Calculated properties

- amorphous phase of TiSi2O6, reaction Ti-O + NH3 → Ti-NH2 + H-O of one molecule with one Ti-O bond, attack at Ti in 6-fold O coordination, leaving O attached to 1 Si and 1 Ti with a bond angle of 140°, at one 1.82 Å bond selected for a low-energy TS: rev-vdW-DF2 on r²SCAN+rVV10 geometries (remark: barely checked against measurements; a learned potential made the glass; other bonds change too; probably about 0.2 eV too low, to judge by coupled cluster on molecules; the search is unsure in glasses with a metal; the attacked bond doesn't fully break) barrier height ΔE‡ relative to the infinitely separated molecule and glass 0.38 eV
- amorphous phase of Si4O5N2, reaction Si-N + HCl → Si-Cl + H-N of one molecule with one Si-N bond, 3-bond average, typical sites: PBE0-D3(BJ) on r²SCAN+rVV10 geometries (remark: barely checked against measurements; a learned potential made the glass; probably about 0.2 eV too low, to judge by coupled cluster on molecules; many such bonds gave no path; at some sites the attacked bond doesn't fully break; at some sites a higher saddle may lie on the way) barrier height ΔE‡ relative to the infinitely separated molecule and glass 1.29 eV, barrier to reaction from the molecule's energetically most favourable state beside the bond 1.29 eV
- BSG oxide with a 4:15 B-to-Si atomic ratio (simulation cell Si30B8O72), reaction Si-O + HCl → Si-Cl + H-O of one molecule with one Si-O bond, 3-bond average, typical sites: r²SCAN+rVV10 (remark: barely checked against measurements; the glass is a bond-switching model; probably about 0.2 eV too low, to judge by coupled cluster on molecules) barrier height ΔE‡ relative to the infinitely separated molecule and glass 1.51 eV, barrier to reaction from the molecule's energetically most favourable state beside the bond 1.60 eV
- amorphous Si40O70 (SiOₓ, x = 1.75), reaction Si-O + HCl → Si-Cl + H-O of one molecule with one Si-O bond, attack on Si bonded to 3 O and 1 Si at one representative 1.62 Å bond, leaving O bonded to 2 Si, 156° bond angle at that O: r²SCAN on r²SCAN+rVV10 geometries (remark: barely checked against measurements; the glass is a bond-switching model; probably about 0.2 eV too low, to judge by coupled cluster on molecules) barrier height ΔE‡ relative to the infinitely separated molecule and glass 2.41 eV, barrier to reaction from the molecule's energetically most favourable state beside the bond 1.24 eV
- amorphous phase of ZrSiO4, reaction Si-O + NH3 → Si-NH2 + H-O of one molecule with one Si-O bond, lowest of all such bonds tested: rev-vdW-DF2 on r²SCAN+rVV10 geometries (remark: barely checked against measurements; a learned potential made the glass; probably about 0.2 eV too low, to judge by coupled cluster on molecules; the search is unsure in glasses with a metal; a higher saddle may lie on the way) barrier height ΔE‡ relative to the infinitely separated molecule and glass 0.20 eV
- amorphous phase of Al2SiO5, reaction Al-O + HBr → Al-Br + H-O of one molecule with one Al-O bond, single typical site: bond length 1.81 Å, Al under attack with 4 O neighbors, departing O with 3 Al neighbors and angles to the bond of 110° and 115°: rev-vdW-DF2 on r²SCAN+rVV10 geometries (remark: barely checked against measurements; a learned potential made the glass; other bonds change too; probably about 0.2 eV too low, to judge by coupled cluster on molecules; the search is unsure in glasses with a metal; the attacked bond doesn't fully break) barrier height ΔE‡ relative to the infinitely separated molecule and glass 2.98 eV, barrier to reaction from the molecule's energetically most favourable state beside the bond 0.95 eV
- amorphous phase of GeO2, reaction Ge-O + HCl → Ge-Cl + H-O of one molecule with one Ge-O bond, lowest of all such bonds tested: rev-vdW-DF2 on r²SCAN+rVV10 geometries (remark: barely checked against measurements; a learned potential made the glass; probably about 0.2 eV too low, to judge by coupled cluster on molecules; a higher saddle may lie on the way) barrier height ΔE‡ relative to the infinitely separated molecule and glass 0.00 eV
- amorphous SiO2 with one OH group per six Si atoms (Si36O75H6 model), reaction Si-O + CH3OH → Si-OCH3 + H-O of one molecule with one Si-O bond, single 1.63 Å bond picked for low TS energy, attacked Si 4-fold coordinated by O, leaving O 2-fold coordinated by Si, bond angle at that O 138°: rev-vdW-DF2 on r²SCAN+rVV10 geometries (remark: barely checked against measurements; the glass is a bond-switching model; probably about 0.2 eV too low, to judge by coupled cluster on molecules) barrier height ΔE‡ relative to the infinitely separated molecule and glass 0.21 eV, barrier to reaction from the molecule's energetically most favourable state beside the bond 0.73 eV
- amorphous phase of As2Se3, reaction As-As + HF → As-F + H-As of one molecule with one As-As bond, reacting bond 2.57 Å long, chosen for a low transition-state energy, attacked atom As bonded to 2 Se and 1 As, leaving atom As bonded to 2 Se and 1 As, angles 93° and 104° to the bond: r²SCAN+rVV10 (remark: barely checked against measurements; a learned potential made the glass; other bonds change too; probably about 0.2 eV too low, to judge by coupled cluster on molecules; the highest of 2 saddles) barrier height ΔE‡ relative to the infinitely separated molecule and glass 0.82 eV, barrier to reaction from the molecule's energetically most favourable state beside the bond 1.16 eV
- (101) face of α-cristobalite SiO2 carrying 4.9 NH2 per nm², etch step (*O)SiF3 + HF(g) + HF(g) → *OH + HF(g) + SiF4(g) (HF breaking the last Si-O back bond, with a second HF as the proton's relay; once the site has reacted with 2 HF), 1.63 nm² slab model: r²SCAN+rVV10 (remark: this method missed its lab check on barriers; a higher saddle may lie on the way; a lower path may exist; the surface is metastable, as it has a lower form) energy of the transition state with respect to the infinitely separated reactants 0.11 eV, backward activation energy Ea,b (adsorbed products as reference) 1.17 eV
- fluorinated (111) facet of bixbyite In2O3 carrying 3.4 F per square nanometre, ligand transfer F* + AlH(CH3)2 → H* + AlF(CH3)2, which hands H to a top In atom (originally bonded to 3 O and 3 F), A = 1.78 nm² per surface cell: ωB97M-V//r²SCAN+rVV10 (remark: r2SCAN+rVV10 missed its lab check on barriers; a higher saddle may lie on the way; a lower path may exist; the barrier may be largely the molecule's release from another site) ETS − E_separated reactants -1.23 eV, transition-state energy relative to the adsorbed products 0.48 eV
- a-SiOCN containing 11 at.% H (Si40O40N18C10H14 cell), reaction Si-N + H2S → Si-SH + H-N of one molecule with one Si-N bond, at one 1.74 Å bond picked for a low transition state, with the attacked Si bonded to 1 O, 1 N and 2 C, and the leaving N to 1 H and 2 Si at angles of 113° and 121° to the bond: r²SCAN on r²SCAN+rVV10 geometries (remark: barely checked against measurements; the glass is a bond-switching model; probably about 0.2 eV too low, to judge by coupled cluster on molecules; the attacked bond doesn't fully break) barrier height ΔE‡ relative to the infinitely separated molecule and glass 0.67 eV, barrier to reaction from the molecule's energetically most favourable state beside the bond 0.77 eV
- low-k organosilicate glass (SiCOH) with a 1:3 CH3:Si ratio (Si30C10O55H30 supercell), reaction Si-CH3 + HBr → Si-Br + CH4 of one molecule with one Si-CH3 bond, scission of one 1.84 Å bond chosen for its low-lying transition state, with 3 O and 1 C around the attacked silicon and 3 H and 1 Si around the leaving carbon, whose other bonds lie 111°, 111° and 111° from it: PBE0-D3(BJ) on r²SCAN+rVV10 geometries (remark: barely checked against measurements; the glass is a bond-switching model; probably about 0.2 eV too low, to judge by coupled cluster on molecules) barrier height ΔE‡ relative to the infinitely separated molecule and glass 1.37 eV, barrier to reaction from the molecule's energetically most favourable state beside the bond 1.78 eV
- hydrogenated amorphous silicon carbide (SiC:H) with 42% H (modelled as Si40C44H60), reaction Si-H + CH3OH → Si-OCH3 + H2 of one molecule with one Si-H bond, at one 1.48 Å bond picked as typical, with the attacked Si bonded to 1 H and 3 C, and the leaving H to 1 Si: PBE0-D3(BJ) on r²SCAN+rVV10 geometries (remark: barely checked against measurements; the glass is a bond-switching model; probably about 0.2 eV too low, to judge by coupled cluster on molecules) barrier height ΔE‡ relative to the infinitely separated molecule and glass 2.44 eV, barrier to reaction from the molecule's energetically most favourable state beside the bond 2.50 eV
- Si52N56H16 model of Si-rich a-SiN:H with 13% hydrogen content, reaction Si-H + H2 → Si-H + H2 of one molecule with one Si-H bond, cleavage of one typical 1.48 Å bond between the attacked Si (bonded to 1 H, 3 N) and H (bonded to 1 Si): PBE0-D3(BJ) on r²SCAN+rVV10 geometries (remark: barely checked against measurements; the glass is a bond-switching model; other bonds change too; probably about 0.2 eV too low, to judge by coupled cluster on molecules) barrier height ΔE‡ relative to the infinitely separated molecule and glass 2.38 eV, barrier to reaction from the molecule's energetically most favourable state beside the bond 2.53 eV
- amorphous phase of SrTiO3, reaction Ti-O + H2 → Ti-H + H-O of one molecule with one Ti-O bond, at one 1.84 Å bond picked for a low product, with the attacked Ti bonded to 5 O, and the leaving O to 1 Ti and 4 Sr at angles of 89°, 95°, 105° and 159° to the bond: rev-vdW-DF2 on r²SCAN+rVV10 geometries (remark: barely checked against measurements; a learned potential made the glass; other bonds change too; probably about 0.2 eV too low, to judge by coupled cluster on molecules; the search is unsure in glasses with a metal; reducing the cations instead may be far more favourable; the attacked bond doesn't fully break) barrier height ΔE‡ relative to the infinitely separated molecule and glass 1.30 eV